Computed values

Crystal; Space group; Case; Method; Remark; Result
an isolated pair of neutral Mn and Re atoms; -; lowest electronic state found, relative to the separate atoms; scalar-relativistic LDA; "not checked against measurements; lacks spin-orbit coupling, which matters here"; "interaction energy at a separation of 1.6 Å -0.999 eV; interaction energy at a separation of 1.8 Å -2.955 eV; interaction energy at a separation of 2 Å -2.804 eV; interaction energy at a separation of 2.2 Å -2.354 eV"
Cl2 adsorbate on a hydroxylated α-Al2O3(0001) surface with a bridging OH coverage of 15.3 per nm²; -; undissociated, 0.73 molecules/nm²; HSE06-D3//r²SCAN+rVV10; not checked against measurements; electronic adsorption energy ΔE_ads, exothermic negative -0.53 eV
beta-gallium oxide; -; sodium-on-gallium substitution, ground-state configuration in each charge state; HSE; not checked against measurements; "trace of the relaxation volume tensor for q = -2, EF at the VBM 9.6 Å3; relaxation volume at charge -2, Fermi level at the bottom of the conduction band -5.2 Å3; strain derivative of the defect formation energy, dE_f/dε, for biaxial tension in the (001) plane, q = -2, EF at the VBM -160 meV/%; slope of defect formation energy vs. tensile strain, uniaxial stress along [100], charge -2, Fermi level at the valence band edge -31 meV/%"
hydroxylated monoclinic HfO2(-111), with 2.3 terminal OH and 2.3 bridging OH per nm²; -; reaction O-H* + Hf(NMe2)4 → O-Hf(NMe2)3* + HNMe2 (Hf(NMe2)4 = tetrakis(dimethylamido)hafnium), 1.31 nm² cell; ωB97M-V//r²SCAN+rVV10; not checked against measurements; "final-state energy with products adsorbed, relative to reactants at infinite separation -3.42 eV; reaction energy including product desorption, relative to the separated reactants -2.85 eV; desorption energy of the gaseous by-product 0.58 eV"
gas-phase bond fission of MoO(OH) yielding Mo(OH) + O; -; -; ωB97M-V//ωB97X-D3(BJ); not checked against measurements; bond dissociation energy (BDE) at 0 K 6.50 eV
Cl replacing Ni at a (110) twin boundary in NiSi (MnP-type); -; solute coverage of 2.94 nm⁻²; r²SCAN + Landauer transport; "this method missed its lab check on pure metals' clean boundaries; the solute changed the boundary's structure"; "excess specific resistance relative to the clean boundary 0.79 fΩ m²; area-specific resistance 1.96 fΩ m²; mean reflection coefficient for electrons 54.2 %; Landauer G/A 0.2768 ×10¹⁵ S/m²"
gaseous Si(NMe2)(OH); -; name: (dimethylamido)(hydroxo)silicon; ωB97M-V without VV10//ωB97X-D3(BJ); not checked against measurements; isotropic static electronic polarizability 10.5 Å3
gaseous SiHFBr; -; name: bromofluorosilyl radical; binary-encounter-Bethe (BEB) theory on Hartree-Fock orbitals with an ωB97M-V threshold; not checked against measurements; "Maxwellian electron-impact ionization rate coefficient at Te = 2 eV 2.4e-16 m³/s; Maxwellian electron-impact ionization rate coefficient at Te = 3 eV 1.8e-15 m³/s; Maxwellian electron-impact ionization rate coefficient at Te = 5 eV 1.1e-14 m³/s; Maxwellian electron-impact ionization rate coefficient at Te = 10 eV 5.7e-14 m³/s"
α-cristobalite SiO2(101) slab terminated by 4.9 single Si–OH groups per nm² of surface; -; etch step (*O)3Si(OCH3) + HF(g) + H2O(g) → (*O)2SiF(OCH3) + *OH + H2O(g) (HF breaking the Si-O back bond, with H2O as the proton's relay), in-plane cell area of 1.63 nm²; HSE06-D3(BJ)//r²SCAN+rVV10; "r2SCAN+rVV10 missed its lab check on barriers; the product is barely a minimum"; reverse barrier from the adsorbed products 0.02 eV
6.25 cat.% Sr-doped tetragonal (P42/nmc) HfO2 with charge-compensating vacancies on 3.12% of the oxygen sites and the dopants filling consecutive cation planes perpendicular to the c axis of the polar phase; -; unstrained Hf30Sr2O62 supercell; HSE; "not checked against measurements; the tetragonal cell is distorted, and is tetragonal only on average"; "shortest edge length of the pseudo-cubic unit cell 5.112 Å; length of the middle pseudocubic axis 5.121 Å; longest pseudocubic lattice constant 5.165 Å"
gaseous AlH2(NH3)⁻; -; singlet, in loosely held pieces, anion of: amminedihydridoaluminium; ωB97X-D3(BJ); -; q_Hirshfeld(Al) -0.41 e
RuAl; Pm-3m; slip by 1/2[1-11] on (110), under 2% tensile biaxial strain in the plane; LDA on r²SCAN geometries; not checked against measurements; "unstable stacking energy, atoms relaxed only perpendicular to the fault plane 1109 mJ/m²; generalised stacking fault energy at complete slip, with relaxation restricted to the normal direction 791 mJ/m²"
bare Si(100), with buckled dimers (p(2×2)); -; "surface Si atom (bonded to 3 Si, and to Si of the adsorbate; 0.3 Å below the adsorbate-free surface's top heavy atom) beside reacted SiBr4 (split into Br3Si (on Si) and Br (on Si)), coverage 0.85 per nm²"; PBEsol ΔSCF on r²SCAN+rVV10 geometries; "its lab check passed, but had no case like this; other products may be lower"; "EB(Si 2p3/2) (adsorbate-free surface E_vac = 0, calibrated to one experimental line) 104.60 eV; XPS chemical shift of Si 2p3/2 from the substrate component 0.26 eV"
Al2SiO5-on-GaN heterostructure with (0001) substrate orientation; -; model's 2 O atoms bonded to two Si in the amorphous Al2SiO5 in a stack; PBEsol on HSE06 geometries; "atoms' shifts narrowly missed their lab check; one small model of the interface"; "average initial-state binding-energy shift ΔEB of the O 1s level from its mean in the interior of the amorphous Al2SiO5 0.12 eV; min. initial-state O 1s CLS (vs. a-Al2SiO5 interior average) 0.07 eV; maximum initial-state O 1s binding energy minus the corresponding average inside the amorphous Al2SiO5 0.17 eV"
gas-phase dissociative ionization e⁻ + SiI(NMe2)3 → SiI(NMe2)2 + NMe2⁺ + 2 e⁻; -; -; r²SCAN-D4//ωB97X-D3(BJ); "not checked against measurements; a ground state's spin is unsure; the ion is taken intact, though it has a lower isomer"; 0 K thermochemical limit for the reaction 12.30 eV
the reaction Pt(acac)2(g) + 1/2 Si2H6(g) → PtSi(s) + 2 CH3C(O)CHCCH2(g) + 1/2 H2(g) + 2 H2O(g); -; acac: acetylacetonate; ωB97M(2) with measured sublimation enthalpies and rev-vdW-DF2's formation energy of the solid; the same calculation in ωB97M-V missed its lab check; enthalpy change of the reaction at 298 K 0.43 eV